Computed values

Task: estimate the r2SCAN+U shifted to the HSE06 gap result for ZnNiF4 (P-1).
Answer: direct optical absorption onset E_onset at 1 μm⁻¹ 5.73 eV, computed E_onset − Eg 0.28 eV, direct optical absorption onset E_onset at 10 μm⁻¹ 6.90 eV, direct absorption coefficient at 589 nm 0.00 per μm and η_max of an ideal 0.5 μm thick solar cell (direct transitions only) 0.0 %

Task: estimate the r2SCAN shifted to the HSE06 gap result for triclinic Ba3PbV4O14 (P-1).
Answer: direct optical absorption onset E_onset at 1 μm⁻¹ 4.41 eV, computed E_onset − Eg 0.01 eV, direct optical absorption onset E_onset at 10 μm⁻¹ 4.81 eV, direct absorption coefficient at 589 nm 0.00 per μm and η_max of an ideal 0.5 μm thick solar cell (direct transitions only) 0.0 %